Cd₃PCl₃ [No. 6] was studied in r2SCAN, where its E_form equals -0.91 eV atom⁻¹.
Within PBEsol, intermetallic CoPtAl₆ [No. 160] (in the CoNiAl₆ lattice) is found to have a magnetic moment per atom of 0.10 μB per atom.
WCo2 [C2/m] (at 3 GPa) was studied in r²SCAN+SOC, where its theoretical band gap E_g equals 0.00 eV.
Within SevenNet-l3i5 (machine-learned potential), cadmium magnesium zinc sulfide (CdMg₂ZnS₄) [No. 156] (P3m1-type order, 10% pairs of dissimilar atoms) is found to have a total energy with respect to the P3m1 configuration with 20% unlike-atom pairs of -0.135 meV/atom.
Within GAM, Zr2ScFe2Cu [I4mm] (+3.6% biaxial strain in the (110) plane, other dimensions held) is found to have an electronic DOS in a window of about ±0.4 eV centered on the Fermi energy of 0.875 states/eV per atom.
Within rVV10, C₄H₁₂F₄O₂S₂Pb₂ [No. 2] (at 4.5 GPa) (remark: doubtful) is found to have a conduction-band effective mass of 1.68 m_e.
sodium lithium rhodium oxide (NaLi₂Rh₃O₆) [No. 148] was studied in HSE06, where its theoretical band gap E_g equals 3.35 eV.
Within PBEsol, LaIrSbO₆ [No. 149] (-3% (0001) biaxial strain) is found to have a reflectance at 589 nm of 18.21 %, a n(589 nm) of 2.484, an extinction coefficient k at 589 nm of 0.099, a n(193 nm) of 2.442 and an extinction coefficient k at 193 nm of 1.455.
Hf₂Ru₂SiGe₃ [No. 38] (in the Hf₂Ni₂SiGe₃ lattice) was studied in HSE12s+SOC, where its theoretical band gap E_g equals 0.00 eV.
nickel molybdenum telluride (Ni₂MoTe₆) [No. 12] was studied in r²SCAN+rVV10 (remark: not the ground state; doubtful: the cells may differ in a second way, such as a distortion that only some of them made, so their differences needn't come from the stated change), where its electronic DOS in a window of about ±0.2 eV centered on the Fermi energy equals 0.396 states/eV per atom and its maximum atom-resolved spin moment equals 2.163 μ_B.
Within WC, ZrNb2Mn [P4/mmm] is found to have an electronic DOS in a window of about ±0.2 eV centered on the Fermi energy of 0.980 states/eV per atom and a ⟨v_F⟩ of 3.439 10⁵ m/s.
TiZrBi [P4/nmm] was studied in optB86b-vdW+U+SOC, where its electronic DOS in a window of about ±0.2 eV centered on the Fermi energy equals 1.352 states/eV per atom.
intermetallic FeIr₃ [No. 221] was studied in PBEsol+SOC, where its electronic DOS in a window of about ±0.4 eV centered on the Fermi energy equals 1.082 states/eV per atom, its maximum atom-resolved spin moment equals 2.252 μ_B and its largest absolute orbital contribution to an atom's magnetic moment equals 0.084 μ_B.
intermetallic TaCu₂ [No. 71] was studied in PBEsol, where its electronic DOS in a window of about ±0.2 eV centered on the Fermi energy equals 0.389 states/eV per atom and its ⟨v_F⟩ equals 4.678 10⁵ m/s.
Within HSE06, SiAs2O7 [P63/m] is found to have an a of 4.867 Å, a length of lattice vector c of 12.63 Å, a density ρ of 3.717 g/cm³ and a mean nearest-neighbour (NN) spacing of 1.684 Å.
Within r2SCAN, calcium magnesium germanide (CaMgGe) [No. 189] is found to have a median optical transition energy E_med of 2.344 eV.